- unimolecular dissociation pathway Si(CF3)F⁻ → CF3⁻ + SiF in vacuum: ωB97M-V//ωB97X-D3(BJ) (remark: not checked against measurements) dissociation energy at 0 K 2.57 eV
- bare Ru(0001) slab, O atom (in C8H10ORu; bonded to C, and to Ru of the surface) of reacted RuCpEt(CO)2 (split into C8H10ORu (on Ru) and CO (on Ru)), surface concentration Γ = 0.99 nm⁻²: r2SCAN on r2SCAN+rVV10 geometries (remark: other products may be lower) Bader charge of O (ground state) -1.17 e, Bader charge of O (with the core hole, counting its charge) -0.77 e, adsorbate's gain of Bader electrons with the core hole (which overstates the charge transfer) 0.84